First-principles data

compound  space group  system  method  remark  computed bandgap energy [eV]
BiBa2SbO6  C2/m  (0 1 0) face, 6.0 Å slab  LDA  -  2.20
SnPb4SSe4  I4/m  -  LDA  doubtful: the gap is so narrow that the bands may be crossed or inverted  0.03
ordered ZnAl0.5In1.5SiN4  C2  -  LDA  -  1.67
ZrHf2S3Se3  P31m  2D form, 2-layer  HSE06+D3  doubtful: the run may have ended in a false, metastable or unconverged electronic or spin state  1.45
Y2RhGa3  P63/mmc  (10-10) surface, 4.7 Å film  r²SCAN+rVV10  -  0.00
ordered Ta0.2Nb0.8Mn  P4/mmm  -  r²SCAN  -  0.00
Pt2Pd4Ge3  Amm2  -  HSE06  -  0.00
CoRu2Sc3  P4/mmm  -  HSE06  -  0.00
MoNbSe2Te2  Cm  -  r²SCAN+rVV10  -  0.00
Ca2Ga3Al  -  (010) film, about 9 Å thick (on the ordered crystal's own axes), with Zn for the outermost Al  HSE06  -  0.00
AlHf2  I4/mcm  (1 0 0) face, 10.1 Å slab  PBEsol  -  0.00
AcBr2I  Cmcm  (1 0 0) face, 9.6 Å slab  HSE06  -  3.90
Ag5HfMg4  P4/mmm  (1 0 1) face, 12.5 Å slab  mBEEF  -  0.00
Bi2Ti  Fddd  (0 1 0) face, 10.1 Å slab  HISS  -  0.00
Fe2TmSi2  I4/mmm  -  r²SCAN  -  0.00
Ni6CoHf2  C2/m  -  HISS  -  0.00